Calculated properties

* adsorbed H2O + adsorbed Cl → adsorbed HCl + adsorbed OH on Si-terminated NiSi2(111): rev-vdW-DF2 O-H distance in the transition state (breaking bond) 1.36 Å, H-Cl distance in the transition state (forming bond) 1.46 Å, magnitude of the transition state's imaginary frequency (rigid slab) 242 cm-1, net Bader charge on the adsorbate in the transition state -0.77 e, zero-point correction to the forward barrier -0.12 eV
* reaction Hhfac* → hfac* + H* on Ir(111), Hhfac: hexafluoroacetylacetone (enol), hfac: hexafluoroacetylacetonate: rev-vdW-DF2 O-H distance in the transition state (breaking bond) 1.40 Å, magnitude of the transition state's imaginary frequency (rigid slab) 1076 cm-1, net Bader charge on the adsorbate in the transition state -0.68 e, zero-point correction to the forward barrier -0.17 eV
* elementary step H2O(ads) + Cl(ads) → HCl(ads) + OH(ads) on tetragonal MoSi2(112) with Si termination: rev-vdW-DF2 O-H distance in the transition state (breaking bond) 1.33 Å, H-Cl distance in the transition state (forming bond) 1.50 Å, magnitude of the transition state's imaginary frequency (rigid slab) 351 cm-1, net Bader charge on the adsorbate in the transition state -0.78 e, zero-point correction to the forward barrier -0.13 eV
* surface reaction of acac ligands with adsorbed HCOOH to adsorbed Hacac and HCOO on Rh(211), Hacac: acetylacetone (enol), acac: acetylacetonate: rev-vdW-DF2 (remark: the saddle has no imaginary mode on a rigid slab; the barrier may be too low, as DFT didn't follow the whole path; the saddle is mainly another motion than the bond's breaking) O-H distance in the transition state (breaking bond) 1.51 Å, O-H distance in the transition state (forming bond) 1.05 Å, net Bader charge on the adsorbate in the transition state -0.75 e, zero-point correction to the forward barrier 0.00 eV